zinc-blende SiGe | AFQMC | bulk modulus B 94 GPa
delafossite AgInO2 in R-3m, -1.2% uniaxial strain along [1-100] | r2SCAN | min. optical phonon freq. at Γ (imag. as negative) 80.21 cm⁻¹
NiPdBaSi in R3m, on the lattice of BaPdNiGa | r2SCAN | ρ(300 K) 20.4 μΩ·cm
Zr2TiSi2 in P4/mbm | PBEsol | bulk modulus B 147 GPa
Al2Ga2PSb3 in Fmm2 | MS2 | calculated electronic band gap 0.80 eV
CdSc2Mg in Fm-3m | HSE06 | D(E) averaged from about 0.2 eV below to about 0.2 eV above E_F 0.703 states/eV per atom | mean Fermi speed 3.371 10⁵ m/s
Pb3Mg2S3Se2 in R-3m, -2% biaxial strain in the (10-10) plane | LDA | atomic volume 22.3 Å^3/atom
LaSc3O6 in R-3 | PET-OMat-S (machine-learned potential) | elastic tensor component C44 47.69 GPa | ν_VRH 0.291 | speed of sound (longitudinal, polycrystalline) 6.967 km/s | speed of sound (shear waves, polycrystal) 3.784 km/s | Debye temperature from elastic constants 518.7 K
Cu2ZnSnS2TeSe in Cm | LDA | formation energy per atom -0.39 eV/atom
Pt5Ag in P4/mmm | vdW-DF-C09 | D(E) averaged from about 0.2 eV below to about 0.2 eV above E_F 1.449 states/eV per atom
La4Y2O9 in P3m1 | HSE06+BSE | 589 nm refractive index with excitonic contributions included 2.167
Cu2Pt3 in R-3m, at 12 GPa | PBEsol | min. optical phonon freq. at Γ (imag. as negative) 51.77 cm⁻¹
Al2NP in Pmn21, -2% biaxial strain in the (001) plane | PBEsol (remark: without LO-TO splitting) | maximum zone-center phonon frequency (no LO-TO splitting) 654 cm⁻¹
ZrScPd4Zn6 in I4mm | r2SCAN | D(E) averaged from about 0.4 eV below to about 0.4 eV above E_F 0.506 states/eV per atom | highest Γ-point phonon frequency of the simulation cell 229.0 cm⁻¹ | enthalpy of mixing ΔH_mix from the P4mm end members ScPd2Zn3 and ZrPd2Zn3 9.624 meV/atom
ZnCaK2F6 in Fm-3m | r2SCAN | static relative permittivity 12.8
ZnNiSi in P42/mmc | TM | formation energy per atom -0.19 eV/atom